Simulation summary

When near-interface oxygen vacancy in a-SiO2/a-InGaZnO4 (mixed In/Zn coordination (2 In, 2 Zn), 6.3 Å inside a-InGaZnO4 from interface 2) is calculated with HISS (remark: one site in one model; shallow levels aren't counted; a lower structure may be missing), the q for E_VBM ≤ E_F ≤ E_CBM in a-InGaZnO4 is 2 e.